Calculations on Mg₂CdZnO₄(010) (space group Cm) (film 5.1 angstroms in thickness) with HSE yield an ionization potential of 6.6 eV.